Computed values

We ran EAM (force field) on Co3PtCu4 [P2/m] (+1.6% biaxial strain in the (001) plane) and found that its cell volume per atom is 11.8 Å^3/atom.

We ran PET-OMat-S (machine-learned potential) on ZnNi5 [Cmmm] (+1.5% uniaxial strain along [100]) and found that its cell volume per atom is 11.2 Å^3/atom.

We ran DFT (PBEsol) on C2Ge3PbSi14 [Pm, No. 6] (ε_biax = -1% in the (100) plane) and found that its cell volume per atom is 19.1 Å^3/atom.

We ran DFT (r2SCAN) on As2NbTa [Imm2, No. 44] (ε_biax = +2.4% in the (001) plane) and found that its cell volume per atom is 17.9 Å^3/atom.

We ran DFT (r2SCAN) on strontium aluminum niobate [P4/mmm, No. 123] (ε_[001] = +1%, uniaxial) and found that its cell volume per atom is 12.1 Å^3/atom.

We ran DFT (r2SCAN) on Ge3SeTe2 [Pmmn, No. 59] (ε_biax = +1% in the (100) plane) and found that its cell volume per atom is 26.3 Å^3/atom.

We ran DFT (PBEsol) on AuCa2ClO2 [R-3m, No. 166] (ε_biax = +2% in the (0001) plane) and found that its cell volume per atom is 19.0 Å^3/atom.

We ran DFT-LDA on Br4CdGe [C2/m, No. 12] and found that its cell volume per atom is 27.2 Å^3/atom.

We ran DFT (PBEsol) on Ti5TaSiC3 [P3m1] and found that its cell volume per atom is 13.2 Å^3/atom.

We ran DFT (r2SCAN) on Bi2Ni2Pd2Sb2Zr3 [Pm, No. 6] and found that its cell volume per atom is 20.9 Å^3/atom.

We ran GFN1-xTB (tight binding) on C2N3Ti8 [C2/m, No. 12] (ε_biax = -0.75% in the (001) plane) and found that its cell volume per atom is 11.4 Å^3/atom.

We ran DFT (PBEsol) on Zn3SeTe2 [C222] and found that its cell volume per atom is 23.4 Å^3/atom.